Computed values

Within WC, Ba2HfZrAu4Ga4 (space group Imm2) is found to have a N(E) within ~0.4 eV of EF of 0.457 states/eV per atom.